DFT results

Formula, Symmetry, Functional, Calculated lowest direct bandgap [eV]
Cs2Rb2K3NaS4, Fmm2, r2SCAN meta-GGA, 2.741